NV defect in diamond (charge state −1, back Si, 0.8% C-13, 7% Si-29) with strain components (+2, +2, +2) in percent
functional: VASP (PBE) and PyCCE
contact coupling a of ¹³C at C1: 87.1 MHz
nuclear memories per centre: 0.294
Ramsey time T2*: 3.13 µs

neutral VV center in 3C-SiC with 0.5% ¹³C and 1.5% ²⁹Si under (−2, −2, 0)% strain
functional: VASP (PBE) and PyCCE
contact coupling a of ¹³C at C1: 57.9 MHz
nuclear memories per centre: 0.220
Ramsey time T2*: 4.75 µs
Hahn-echo time T2: 2.99 ms

ClV⁺ in strained 3C-SiC (ε = (+2, −2, +1)%, [¹³C] = 2.7%, [²⁹Si] = 7%)
functional: VASP (PBE) and PyCCE
contact coupling a of ¹³C at C1: 33.9 MHz
nuclear memories per centre: 0.937
Ramsey time T2*: 0.985 µs
Hahn-echo time T2: 0.963 ms